r2SCAN+rVV10 run on Ca₃Ag₂Sn₂As₄ (P3̄m1), (0001) biaxial strain, ε = +0.5% finished: out-of-plane strain normal to (0001) = -0.345 %
r²SCAN run on Zr₃NbAl₂C₂ (P3m1), (0001) biaxial strain, ε = -1% finished: out-of-plane strain normal to (0001) = 0.719 %
r2SCAN+D3(BJ) run on NbW3S3Se5 (P3m1), +2% biaxial strain in the (0001) plane finished: out-of-plane strain normal to (0001) = -0.697 %
r²SCAN run on PdNi₂InSb (P3m1), (0001) biaxial strain, ε = +3% finished: out-of-plane strain normal to (0001) = -1.714 %
r²SCAN run on Y₂Ga₂Se (R3̄m), (0001) biaxial strain, ε = -1.5% finished: out-of-plane strain normal to (0001) = 1.145 %
r²SCAN run on Rh₂RuAl₄ (R3m), (0001) biaxial strain, ε = +2% finished: out-of-plane strain normal to (0001) = -0.921 %
HSE06+D3 run on Sb₂Sc₂Se₃Te₃ (R3m), (0001) biaxial strain, ε = -0.5% finished: out-of-plane strain normal to (0001) = 0.339 %
r2SCAN+D3(BJ) run on ZrSnSe₂Te₂ (P3̄m1), (0001) biaxial strain, ε = +1.5% finished: out-of-plane strain normal to (0001) = -0.899 %
HSE06+D3 run on ZrP₂O₆H₂ (P3̄m1), (0001) biaxial strain, ε = -1.6% finished: out-of-plane strain normal to (0001) = 2.553 %
r²SCAN run on Hg₃ZnS₂Te₂ (P3m1), (0001) biaxial strain, ε = +1.2% finished: out-of-plane strain normal to (0001) = -0.848 %
HSE06 run on LaY3Hf4O14 (R-3m), -1.5% biaxial strain in the (0001) plane finished: out-of-plane strain normal to (0001) = 1.120 %
GGA-PBEsol run on Pu₂Co (P6̄2m), (0001) biaxial strain, ε = +1.2% finished: out-of-plane strain normal to (0001) = -2.083 %
r²SCAN run on Sc₃YN₂ (P6₃/mmc), (0001) biaxial strain, ε = -2.4% finished: out-of-plane strain normal to (0001) = 0.825 %
r2SCAN+rVV10 run on TiZrTaSe₆ (P3m1), (0001) biaxial strain, ε = +1.5% finished: out-of-plane strain normal to (0001) = -0.748 %
HSE06 run on MgCdZn₄O₆ (P3), (0001) biaxial strain, ε = -3% finished: out-of-plane strain normal to (0001) = 2.929 %
HSE06 run on SrNiSO₆ (P312), (0001) biaxial strain, ε = -0.5% finished: out-of-plane strain normal to (0001) = 0.362 %